First-principles data

ordered Al0.5Ga0.5PO4 (C2) by PBE0 → theoretical electronic band gap 7.71 eV